Ba3SrPa2O9 in C2
functional: r2SCAN + spin-orbit coupling
spin-orbit-induced spin splitting in the valence band: 38 meV
linear-in-k valence-band spin-splitting parameter: 0.28 eV Å
spin splitting Δ_CB: 61 meV

Ta2CaO6 in Pnma
functional: r2SCAN + spin-orbit coupling
spin-orbit-induced spin splitting in the valence band: 0.00 meV
linear-in-k valence-band spin-splitting parameter: 0.00 eV Å
spin splitting Δ_CB: 0.00 meV
coefficient α of the linear-in-k spin splitting in the conduction band: 0.00 eV Å